{"compound": "zinc-blende InAs", "space_group": "F-43m", "system": "Mo on In's site", "method": "r2SCAN+rVV10", "nearest-neighbor Mo-As distance (charge state +1) [Å]": 2.49, "Δr(Mo) from the lattice site, q = +1 [Å]": 0.07}
{"compound": "ordered In0.75Al0.25As", "space_group": "P-43m, no. 215", "system": "Mo_In, ordered alloy", "method": "r2SCAN+rVV10", "remark": "this charge state isn't settled", "nearest-neighbor Mo-As distance (charge state 0) [Å]": 2.52, "Δr(Mo) from the lattice site, q = 0 [Å]": 0.05}